Computed values

Pd2TeSe3 in Pc, monoclinic, neutral selenium on the tellurium site (SeTe), 24-atom supercell, referenced to the pure elements by r²SCAN+rVV10 (remark: doubtful: it includes the strain energy of another functional's geometry) → defect formation enthalpy ΔHf 0.04 eV